Computed values

Q: What does r²SCAN give for Al on Ga's site near the interface of amorphous HfO2 on amorphous InGa3Zn2O8 (1.1 Å into the amorphous InGa3Zn2O8 from interface 1) (remark: one site in one model; shallow levels aren't counted)?
A: The stable charge state across the a-InGa3Zn2O8 band gap is 0.00 e.

Task: estimate the r²SCAN result for an O vacancy with added H near the interface of amorphous Al2O3 on amorphous InGa3Zn2O8 (4.9 Å into the amorphous InGa3Zn2O8 from interface 1) (remark: one site in one model; shallow levels aren't counted; the passivant doesn't stay bonded at the defect; includes a wider rearrangement of the stack; its depth differs with its charge).
Answer: stable charge state across the a-InGa3Zn2O8 band gap 3 e